compound, space group, functional, remark, energy of mixing from RbMgSb and AgMgSb in the P4/nmm structure [meV/atom]
tetragonal RbAgMg2Sb2, P4mm, PBEsol, doubtful: the cell and its end members may not have kept one structure, 56.55